Calculated properties

bare (0001) surface of α-Al$_2$O$_3$, band of the antisymmetric Al-O stretch of O bonded to three Al and Mo (2 modes per cell) at the reacting site after the step MoCl5 → MoCl4* + Cl*, 1.4 nm² surface cell
functional: r²SCAN+rVV10
remark: the product may have lower forms
avg. bond length (stretching bonds): 1.839 angstrom
longitudinal Cartesian force constant between the bonded atoms: 8.6 eV/Å²

a-InGaZnO$_4$ (6.9 OH/nm²), band of the antisymmetric C-H stretch of CH3 bonded to Sn (6 modes per cell) at the reacting site before the step O-SnMe3* + H2O → O-SnMe2(OH)* + CH4 (earlier: SnMe4 binds at O-H and loses Me as CH4), 1.2 nm² surface cell
functional: DFT (PBEsol)
remark: one small patch, and a learned potential made the glass
avg. bond length (stretching bonds): 1.101 angstrom

zinc-blende ZnS(110), with one H2S for each top Zn, a third of them split into SH and H, band of the S-H stretch of weakly hydrogen-bonded SH2 bonded to Zn (the lower in wavenumber of 2 such; one mode per cell) at the reacting site after the step S-H* + MoO2Cl2 → S-MoO2Cl* + HCl, 1.2 nm² cell
functional: DFT (PBEsol)
remark: the product may have lower forms
avg. bond length (stretching bonds): 1.397 angstrom

OH-terminated α-cristobalite SiO$_2$(101) with 4.9 single Si-OH groups per nm², band of the symmetric Si-C stretch of CH3 bonded to Si (mixed with the symmetric Si-O stretch of O bonded to two Si; one mode per cell) at the reacting site before the step O-SiMe3* + HfCl4 → O-HfCl3* + SiMe3Cl (earlier: SiMe3(NMe2) binds at O-H and loses NMe2 as HNMe2), 1.6 nm² surface cell
functional: rev-vdW-DF2
avg. bond length (stretching bonds): 1.871 angstrom

AlN(10-10) with 1 ML NH$_2$ atop surface Al and 1 ML H atop surface N (one per site), band of the Hf-N stretch of N bonded to two C and Hf (mixed with the rock of CH3 bonded to N; 2 modes per cell) at the reacting site after the step N-H* + Hf(NMe2)4 → N-Hf(NMe2)3* + HNMe2, 0.9 nm² surface cell
functional: rev-vdW-DF2
remark: the product may have lower forms
avg. bond length (stretching bonds): 2.065 angstrom

β-phase Si$_3$N$_4$ (10-10) surface with areal densities of 4.5 NH$_2$/nm² and 4.5 NH/nm², band of the N-H stretch of NH bonded to two Si (2 modes per cell) at the reacting site after the step N-H* + Hf(NMe2)4 → N-Hf(NMe2)3* + HNMe2, 1.3 nm² surface cell
functional: DFT (PBEsol)
remark: the product may have lower forms
avg. bond length (stretching bonds): 1.022 angstrom

Ru(0001) (clean), band of the C-O stretch of CO bonded to W (mixed with the C-O stretch of CO bonded to Ru; the lower in wavenumber of 2 such; one mode per cell) at the reacting site after the step W(CO)5* → W(CO)4* + CO* (earlier: W(CO)6 dissociates at its bond to CO), 1.0 nm² surface cell
functional: DFT (PBEsol)
remark: the product may have lower forms
avg. bond length (stretching bonds): 1.154 angstrom

bare Al(111), band of the Ru-C stretch of C bonded to O and Ru (mixed with the skeletal bend at C bonded to three C and Ru; skeletal bend at Ru bonded to three Al and six C; one mode per cell) at the reacting site after the step Ru(dmbd)(CO)3 → Ru(dmbd)(CO)2* + CO* (dmbd = 2,3-dimethylbutadiene), 1.1 nm² cell
functional: rev-vdW-DF2
remark: the product may have lower forms
avg. bond length (stretching bonds): 1.898 angstrom

bare Ge(100), with buckled dimers (p(2×2)), band of the antisymmetric C-H stretch of CH3 bonded to Si (6 modes per cell) at the reacting site after the step SiMe3(NMe2) → SiMe3* + NMe2*, 1.3 nm² cell
functional: rev-vdW-DF2
remark: the product may have lower forms
avg. bond length (stretching bonds): 1.104 angstrom

Mo(110) (clean), band of the B-F stretch of F bonded to B and Mo (one mode per cell) at the reacting site before the step F* + BF2* → BF3 (earlier: BF3 dissociates at its bond to F), 1.1 nm² surface cell
functional: DFT (PBEsol)
avg. bond length (stretching bonds): 1.396 angstrom

otherwise clean Si0.75Ge0.25(001)-2×1, band of the Si-H stretch of SiH bonded to Ge and two Si (one mode per cell) at the reacting site before the step H* + H* → H2(g) (at the two atoms of one dimer (Si-H and Si-H)), 2.4 nm² surface cell
functional: rev-vdW-DF2
avg. bond length (stretching bonds): 1.506 angstrom

aminated monoclinic HfO$_2$(001) covered with bridging NH$_2$ (3.8 per nm²) and bridging OH (3.8 per nm²), band of the Hf-Cl stretch of Cl bonded to Hf (the higher in wavenumber of 2 such; one mode per cell) at the reacting site after the step N-H* + HfCl4 → N-HfCl3* + HCl, 1.1 nm² surface cell
functional: rev-vdW-DF2
remark: the product may have lower forms
avg. bond length (stretching bonds): 2.353 angstrom